Simulation summary

Compound, Symmetry, Functional, Cell volume per atom [Å³/atom]
SiP2O6F2, P-3, HSE06+D3, 11.6